DFT-r2SCAN run on ScSbSe3 (space group P21/m) finished: mean electron effective mass = 0.57 electron masses
GFN1-xTB (tight binding) run on 3R-NbS2, shear strain of +0.75% between the [11-20] and [1-100] directions finished: density of states within about 0.2 eV of the Fermi level = 1.402 states/eV per atom, mean Fermi velocity = 1.159 10⁵ m/s, energy relative to the unstrained cell = 0.102 meV/atom, shear stress = 0.251 GPa
DFT-HSE06 run on LaHf2Ni (space group P4/mmm) finished: lowest optical phonon at the zone centre (negative if imaginary) = 40.05 cm⁻¹
DFT-r2SCAN run on TiMo4 (space group R-3m), fixed CrMo4 cell finished: mean distance to the nearest neighbour = 2.654 Å, mean distance from the Ti site to its 8 nearest neighbours = 2.699 Å
RPA@r2SCAN run on MgSiO3 (space group Pm-3m) finished: formation energy = -2.67 eV per atom [measured: MgSiO3 (enstatite, Pbca): formation enthalpy = -1545.6 kJ/mol (298.15 K)]
DFT-PBEsol run on ordered Sn0.25Si0.25Ge0.5 (space group P3m1), uniaxially strained by +4.5% along [1-100] finished: energy relative to the unstrained cell = 14.99 meV/atom, uniaxial stress, positive in tension = 4.150 GPa
DFT-r2SCAN run on LaY3O8 (space group Cm) finished: hole mass (harmonic mean over directions) = 1.436 m_e, highest zone-centre vibration of the computed cell = 850.0 cm⁻¹, energy of mixing from LaO2 and YO2 in the Amm2 structure = 5.928 meV/atom
DFT-PBEsol run on ordered Sn0.5Ge2Si0.5N4 (space group R3m) finished: elastic constant C13 = 94.20 GPa, elastic constant C33 = 495.9 GPa, elastic constant C44 = 148.6 GPa, Poisson's ratio (Hill average) = 0.216, Vickers hardness (empirical estimate) = 24.46 GPa, longitudinal speed of sound in a polycrystal = 8.368 km/s